1. m-HfO2, pair made of a Ca atom occupying a Hf lattice site and interstitial Cu (Ca_Hf–Cu_i), charge +2, spin 1/2, about C1 symmetry, nucleus: Cu with 4 O at 1.80 to 1.83 Å, 1 Ca at 2.56 Å and 1 Hf at 2.60 Å, part of the defect, 3.86 Å from the atom with the most spin: PBEsol on HSE06 geometries (remark: not checked against measurements) quadrupole coupling eQVzz/h of ⁶³Cu 46.4 MHz
2. 3C-CSi [F-43m, No. 216], Cu atom occupying a Si lattice site (CuSi), 3C polytype, charge +1, spin 1, about C3v symmetry, nucleus: Cu with 4 C at 2.00 to 2.03 Å, part of the defect and with the most spin: r2SCAN on HSE06 geometries (remark: not checked against measurements) quadrupole coupling eQVzz/h of ⁶³Cu -43.1 MHz
3. cubic Y2O3 [Ia-3], Cu on Y's site, charge 0, spin 1, on the Y site with 6 O at a mean 2.28 Å, about S6 symmetry, nucleus: Cu with 6 O at 2.13 Å, part of the defect and with the most spin: PBEsol on HSE06 geometries (remark: not checked against measurements) quadrupole coupling eQVzz/h of ⁶³Cu 5.82 MHz
4. wurtzite ZnO [P63mc], Cu on Zn's site next to In on Zn's site, charge +1, spin 1/2, about C1 symmetry, nucleus: Cu with 4 O at 1.91 to 2.14 Å, part of the defect and with the most spin: HSE06 (remark: not checked against measurements) quadrupole coupling eQVzz/h of ⁶³Cu 126 MHz, field-gradient asymmetry η 0.05
5. α-Al2O3 [R-3c, No. 167], pair made of a Ca atom occupying an Al lattice site and interstitial Cu (Ca_Al–Cu_i), charge -1, spin 1/2, about C3 symmetry, nucleus: Cu with 6 O at 2.10 to 2.24 Å and 1 Al at 2.14 Å, part of the defect, 2.14 Å from the atom with the most spin: HSE06 (remark: not checked against measurements; this charge is never the stable one) quadrupole coupling eQVzz/h of ⁶³Cu -14.2 MHz, field-gradient asymmetry η 0.00
6. hafnon (HfO4Si), Cu atom occupying a Hf lattice site (CuHf), charge 0, spin 3/2, about Cs symmetry, nucleus: Cu with 6 O at 1.98 to 2.18 Å, part of the defect and with the most spin: PBEsol on HSE06 geometries (remark: not checked against measurements; a lower, rearranged state exists; the ground state is unsure) quadrupole coupling eQVzz/h of ⁶³Cu 6.26 MHz
7. tetragonal GeO2, Cu atom occupying a Ge lattice site (CuGe), charge -2, spin 1/2, about C2h symmetry, nucleus: Cu with 6 O at 1.95 to 2.05 Å, part of the defect and with the most spin: DD-PBE0 on HSE06 geometries (remark: not checked against measurements; the sign means little, as η is near 1) quadrupole coupling eQVzz/h of ⁶³Cu -141 MHz